Computed values

crystal, symmetry, system, theory, remark, result
vapor-phase conversion of NbF5 and SiH(CH3)3 into NbHF4 and SiF(CH3)3 by exchange of ligands, -, -, transition-state theory with Eckart tunneling on PBE0-D3(BJ)//ωB97X-D3(BJ), not checked against measurements, "log10 rate constant (cm3 molecule-1 s-1, 100 °C, high-P limit) -22.1; log10 rate constant (cm3 molecule-1 s-1, 200 °C, high-P limit) -20.5; log10 rate constant (cm3 molecule-1 s-1, 300 °C, high-P limit) -19.5; log10 rate constant (cm3 molecule-1 s-1, 400 °C, high-P limit) -18.7"
amorphous InGaZnO4 of low density (4.75 g/cm³), -, "Zn atom (bonded to 4 O at 1.93 to 2.07 Å), defect-free, quenched sample 3", HSE06 on r2SCAN geometries, such values missed their lab check; a learned potential made the glass, ⁶⁷Zn quadrupole coupling C_Q (eQV_zz/h) 18.4 MHz
reaction Co(tmeda)Cl2(g) + 3 Si2Cl6(g) → CoSi(s) + tmeda(g) + 5 SiCl4(g), -, tmeda: tetramethylethylenediamine, r2SCAN+rVV10//rev-vdW-DF2, "this method missed its lab check, putting depositions too far uphill", "ΔE_elec of reaction -1.58 eV; Gibbs reaction energy at 200 °C, all gases at 1 bar each -2.74 eV; Gibbs reaction energy at 300 °C, all gases at 1 bar each -2.94 eV; Gibbs reaction energy at 400 °C, all gases at 1 bar each -3.13 eV"
single N-for-O substitution in an amorphous oxide with cation composition In:Ga:Zn = 3:1:1, -, "Fermi level at the conduction band edge, reference states ½N2 and ½O2, oxygen site with original nearest neighbors Zn (1.92 Å) and In (2.06, 2.08 Å)", HISS, "a learned potential made the glass; not checked against measurements, and a related check on crystals missed; a single hole may be bound too weakly; one site in one model", energy required to form the defect in charge state 0 4.62 eV
gaseous AlCl(NMe2), -, name: chloro(dimethylamido)aluminium, CCSD(T)//ωB97X-D3(BJ), not checked against measurements, vertical ionisation energy (VIE) 8.08 eV; ionization energy (adiabatic) 7.10 eV; vertical electron affinity 1.30 eV; electron affinity E(optimized neutral) − E(optimized anion) 1.78 eV; VDE (anion) 2.21 eV
gas-phase reaction CoCp(CO) + SiH3NHSiH3 → CoH(N(SiH3)2)Cp(CO), -, second reactant: a molecular model of an imide bridge; surface modeled: silicon nitride, ωB97X-D3(BJ), -, "ΔSr(T = 298 K, P = 1 bar) -204.2 J/(mol K); zero-point energy correction to the reaction enthalpy 3.8 kJ/mol"
cubic Rh, Fm-3m, "free-standing 0.94 nm thick (110) film, 7 monolayers", r2SCAN, "magnetic here, unlike the bulk, perhaps spuriously; functionals differ widely on its moments; another spin state competes", highest atom-resolved magnetic moment 0.92 Bohr magnetons; minimum atomic magnetic moment m_min (negative when opposite to the largest moment) 0.11 Bohr magnetons; signed sum of atomic magnetic moments in the 7-atom cell 3.52 Bohr magnetons
rhombohedral Sn4AuNi2, R-3m, crystal structure from r2SCAN, r2SCAN + SOC, -, "product of bulk resistivity and electron mean free path for current along a, with constant mean free path 10.7 ×10⁻¹⁶ Ω m²; product of bulk resistivity and electron mean free path for current along c, with constant mean free path 25.1 ×10⁻¹⁶ Ω m²; ρλ product (constant mean free path, from the direction-averaged conductivity) 13.2 ×10⁻¹⁶ Ω m²"
cubic W, Im-3m, "slip by 1/2[1-11] on (110), stretched by 3% perpendicular to the plane, with the work term for that constant stress included", RPBE on r2SCAN geometries, not checked against measurements, unstable SFE with out-of-plane relaxation only 1413 mJ/m²
hexagonal InN, P6_3mc, "I1 stacking fault on (0001), in-plane biaxial strain of +2% (positive = tensile), periodic array with 48 Å spacing", TASK on r2SCAN geometries, not checked against measurements, theoretical bandgap narrowing 0.029 eV; valence band maximum relative to that of the perfect crystal 0.007 eV; conduction band minimum relative to that of the pristine bulk -0.023 eV
amorphous In-Ga-Zn oxide (In:Ga:Zn = 1:4:1), -, "O atom (bonded to 3 Ga and 1 Zn; 3.10 Å from the defect) at interstitial H (charge -1; as H on metal; nearest metals Zn at 1.6 Å, Ga at 1.8 Å, Ga at 2.7 Å, Ga at 3.4 Å and Ga at 3.4 Å)", LAK on r2SCAN geometries, "such values missed their lab check; a learned potential made the glass; usually not the lowest form at this charge; the sign means little, as η is near 1", nuclear quadrupole coupling constant C_Q of ¹⁷O -2.26 MHz
methyl-terminated OSG (SiCOH) with Me/Si ≈ 0.67 (Si27C18O45H54 cell), -, "one H2O molecule, most stable location in one simulation box, center-to-nearest-atom distance in undisturbed glass: 2.63 Å, shortest contact: H···O 2.05 Å", PBE0-D3(BJ) on r2SCAN+rVV10 geometries, not checked against measurements; the glass is a bond-switching model, "solution energy (relative to the free gas, negative if bound) -0.50 eV"
amorphous Si36F8O68 representing fluorosilicate glass (SiOF) with 7 at.% F, -, "reaction Si-F + NH3 → Si-NH2 + HF of one molecule with one Si-F bond, evaluated at one typical 1.58 Å bond, with the attacked Si centre forming one Si–F bond (1.58 Å) and three Si–O bonds (1.60, 1.62, 1.62 Å), and the displaced F linked to 1 Si", rev-vdW-DF2 on r2SCAN+rVV10 geometries, "barely checked against measurements; the glass is a bond-switching model; probably about 0.2 eV too low, to judge by coupled cluster on molecules", ΔE‡ (relative to the separated gas molecule and glass) 0.86 eV; activation energy Ea from the lowest-energy pre-reaction state at the bond 1.26 eV
trigonal Sn5Li13, P-3m1, crystal structure from r2SCAN, PBEsol, -, "product of bulk resistivity and electron mean free path for current along a, with constant mean free path 21.1 ×10⁻¹⁶ Ω m²; product of bulk resistivity and electron mean free path for current along c, with constant mean free path 43.7 ×10⁻¹⁶ Ω m²; ρλ product (constant mean free path, from the direction-averaged conductivity) 25.5 ×10⁻¹⁶ Ω m²"
a-Al2O3 with a surface OH coverage of 7.2 per nm², -, "reaction C4H10O3P* + H2 → BuPO3H2 + H* at a full inhibitor layer of butylphosphonic acid (bound by BuPO3H2 + OH* → PC4H10O3* + H2O; 5.4 per nm²), cell footprint 1.11 nm², gas pressure set to 10 Pa", transition-state theory on ωB97M-V//r2SCAN+rVV10, r2SCAN+rVV10 missed its lab check on layers' densities and losses; a higher saddle may lie on the way; one patch of a glass that a learned potential made; the reference surface relaxed to a lower form; the slab has a lower form, Arrhenius Ea of the reaction from the adsorbed state at 250 °C 2.01 eV; log10 of the rate constant from the adsorbed state in s⁻¹ at 250 °C -8.8; log10 of the reverse rate constant in s⁻¹ at 250 °C 10.4; log10 of the reaction probability per impingement at T = 250 °C -21.8
reaction Ni(acac)2* → Ni(CH3C(O)CC(CH3)O)(acac)* + H* on Al/Ni-terminated NiAl(110), -, acac: acetylacetonate, rev-vdW-DF2, a much lower path may exist, carbon-hydrogen distance in the activated complex (bond being broken) 1.57 angstrom; modulus of the imaginary harmonic frequency of the transition structure on a rigid slab 859 1/cm; net Bader charge of the adsorbate at the transition state -1.44 e; ZPE difference between transition state and initial state -0.13 eV
gaseous MnI3, -, name: manganese triiodide, binary-encounter-Bethe (BEB) theory on Hartree-Fock orbitals with an ωB97M-V threshold, not checked against measurements; its ionization threshold is unsure; Hartree-Fock's electronic state may differ from DFT's; spin-contaminated, maximum total EI cross section 18.0 Å²; E(σ_max) for electron-impact ionization 56 eV
the Σ29 (423)[11-2] symmetric tilt grain boundary in CsCl-type IrAl, -, -, LAK + Landauer transport, the same calculation in r2SCAN missed its lab check on pure metals' clean boundaries; may not be converged, "RA 11.1 fΩ m²; ⟨R⟩, average electron reflection probability 75.9 %; Landauer conductance divided by cross-sectional area 0.06819 ×10¹⁵ S/m²"
gas-phase dissociative electron attachment e⁻ + MoCp(allyl) → Mo(allyl) + Cp⁻, -, -, r2SCAN-D4//ωB97X-D3(BJ), not checked against measurements; a ground state's spin is unsure, minimum energy thermochemically required for the reaction at 0 K 2.25 eV
aqueous silicon–hydrogen bond oxidation in the SiH2(SiH3)–H cluster model of Si with HO2⁻ as the oxidant, -, "stepwise oxidative pathway, 1 M etchant, 3 added explicit waters", ωB97M-V/SMD//B3LYP-D4, this method missed its lab check, "electronic energy of the reactant complex relative to the isolated reactants -24.0 kJ/mol; TS1 electronic energy relative to the free reactants (Si-O bond forms) -24.6 kJ/mol; adduct-intermediate electronic energy measured from the reactants at infinite separation -31.4 kJ/mol; electronic energy of the second transition state relative to the separated reactants (H-O forms, Si-H breaks, O-O breaks and H transfer) 36.0 kJ/mol; electronic energy of the post-reactive complex measured from the reactants at infinite separation -469.6 kJ/mol"
amorphous SiO2 with 4.1 OH per nm², -, "full inhibitor layer of pyridine (bound by pyridine → pyridine*), 1.45 nm² cell, 2.1 molecules per nm²", r2SCAN+rVV10, one more molecule would fit; one patch of a glass that a learned potential made; the slab has a lower form; this layer may not form, "maximum pinhole diameter after loss of the most weakly bound molecule 5.7 angstrom; covered area fraction (van der Waals spheres) 0.55; diameter of the largest opening between the molecules 5.6 angstrom; average layer height above the surface, taken at the molecules' uppermost atoms 2.8 angstrom"
gaseous NMe2, -, name: dimethylaminyl radical, ωB97M-V//ωB97X-D3(BJ), not checked against measurements; spin-contaminated, vertical ionisation energy (VIE) 9.43 eV
CuAu-I ordered GaInAs2, P-4m2, "substitutional silicon impurity at the gallium site next to a hydrogen interstitial (Si_Ga–H_i), In and Ga in alternate (001) planes (the real alloy is mostly random), charge 0, atom: As with 1 Ga at 2.47 Å, 2 In at 2.62 Å and 1 Si at 2.95 Å, 2.9 Å from the defect", r2SCAN, -, As Bader charge q (ground state) -0.65 e; shift in the QTAIM atomic charge of As from its value in the defect-free crystal 0.04 e
a-HfO2 with a surface OH coverage of 6.7 per nm², -, "reaction C4H12NOSi* + H2O → C4H13NOSi + OH* at a full inhibitor layer of bis(dimethylamino)dimethylsilane (bound by SiMe2(NMe2)2 + H* → SiC4H12N* + C2H7N; 1.7 per nm²), cell footprint 1.19 nm², gas pressure set to 10 Pa", transition-state theory on rev-vdW-DF2//r2SCAN+rVV10, r2SCAN+rVV10 missed its lab check on layers' densities and losses; one patch of a glass that a learned potential made, "log10(net TOF / s⁻¹) at 150 °C, without competing reactions -3.5; log10(net TOF / s⁻¹) at 250 °C, without competing reactions -1.4; log10(net TOF / s⁻¹) at 350 °C, without competing reactions -0.1; log10(net TOF / s⁻¹) at 450 °C, without competing reactions 0.5"